monoclinic Bi₃Ca₄SbO₁₄ (C2/m) by SevenNet-0 (machine-learned potential) -> vt (polycrystal) 3.141 km s⁻¹, Debye characteristic temperature from elastic data 428.3 K